formula & symmetry & case & method & result \\
\hline
rhombohedral InBP2 & #160 & - & r²SCAN+SOC & density of states within about 0.4 eV of the Fermi energy 0.059 states/eV per atom \\
tetragonal niobium vanadium copper germanide (NbVCu2Ge4) & #99 & - & TM & density of states within about 0.4 eV of the Fermi energy 0.295 states/eV per atom \\
ScZrSi & P31m & Ge substituting for Si (next to 6 Sc and 3 Zr), 1 in 18 & DFT-PBEsol & density of states within about 0.4 eV of the Fermi energy 1.074 states/eV per atom \\
SrPd2InSi & P4/nmm & Ca substituting for Sr, 25% Ca & DFT-r2SCAN & density of states within about 0.4 eV of the Fermi energy 0.493 states/eV per atom \\
trigonal Zr8Ga4CN3 & #164 & neutral vacancy on the nitrogen sublattice (site 2 of 2), 48 atoms per supercell & r²SCAN+rVV10 & density of states within about 0.4 eV of the Fermi energy 0.395 states/eV per atom \\
rhombohedral intermetallic Mo2PtAl9 & #146 & substitutional gallium on the aluminum site (site 3 of 5), 1 out of 36 & DFT-PBEsol & density of states within about 0.4 eV of the Fermi energy 0.405 states/eV per atom \\
tetragonal intermetallic Ni12In2AlGa & #139 & - & DFT-PBEsol & density of states within about 0.4 eV of the Fermi energy 1.050 states/eV per atom; spin polarization around the Fermi energy -25.63 %; maximum site-projected spin moment 0.322 Bohr magnetons; mixing enthalpy with respect to P4/mmm Ni6InGa and P4/mmm Ni6InAl 0.772 meV atom⁻¹ \\
trigonal intermetallic La2Au3Zn6 & #157 & neutral gold-on-lanthanum antisite defect, 33 atoms per supercell & HSEsol & density of states within about 0.4 eV of the Fermi energy 0.422 states/eV per atom \\